DFT results

Formula; System; Functional; Remark; Energy difference from the polar Pca2_1 film, E − E_film(Pca2_1) [meV per formula unit]
P21/c Hf0.5Zr0.5O2 with 3.12% of the cations replaced by Sr, charge-balanced by O vacancies at 1.56% site concentration; lattice-matched to the polar phase's (001) plane under +3% biaxial strain, own minimum-energy orientation, cation disorder from a single Zr16Hf15SrO63 SQS; r2SCAN+rVV10; not checked against measurements; -88.2